Simulation summary

At the SevenNet-l3i5 (machine-learned potential) level, ScPt$_6$Ga [P4/mmm] shows a formation energy from the elements of -0.75 eV/atom. According to PBEsol, beta-USi$_2$ ((10-10)-plane biaxial strain: +2%) has a lowest zone-center optical phonon frequency (negative if imaginary) of 172.4 cm^-1. At the LAK level, Ag$_3$Sn$_4$ [P-3m1] (remark: doubtful: the average over energy may be far from the value at the Fermi level itself, and can even change the other way) shows a density of states within about 0.2 eV of the Fermi energy of 0.378 states/eV per atom. At the LDA level, Sr$_2$MgTe$_3$ [P-3m1] (ordering with P-3m1 symmetry, 17% of pairs unlike) (remark: doubtful: it includes the strain energy of another functional's geometry) shows a formation energy from the elements of -1.41 eV/atom. According to revTPSS, NbNi$_2$Al$_5$ [I4/mmm] has a calculated band gap of 0.00 eV. According to r²SCAN+D3(BJ), CdClI [P2$_1$/m] (under uniaxial strain of +3.6% in the [001] direction) has an elastic strain energy of 4.473 meV per atom and a stress along the uniaxial loading direction (positive for tension) of 1.324 GPa. At the PBEsol level, NbW$_4$CrN$_6$ [P-6m2] (magnetic moments reversed on every other (0001) plane) shows a total magnetic moment per atom of 0.00 Bohr magnetons per atom. At the LAK level, AuInS$_2$ [P4$_2$/m] (+1% biaxial strain in (001), no Poisson relaxation) (remark: doubtful) shows a hole effective mass m$_h$* harmonically averaged over directions of 1.544 m_0. At the r2SCAN level, Co$_7$GeSi$_6$ [P4/mmm] shows a total magnetic moment per atom of 0.40 Bohr magnetons per atom. According to B3PW91, RuGa2 [Fddd] (+1% biaxial strain in the (001) plane, other dimensions held) has a calculated direct gap E$_g$,dir of 1.819 eV. According to r2SCAN, Ga$_3$Al$_2$N$_4$P [R3m] (under uniaxial strain of -1.2% in the [0001] direction) has a volume per atom of 12.4 A^3/atom. At the mBEEF level, D022 TaPd$_3$ shows a density of states within about 0.2 eV of the Fermi energy of 0.333 states/eV per atom and a mean magnitude of the group velocity on the Fermi surface of 5.587 10⁵ m/s.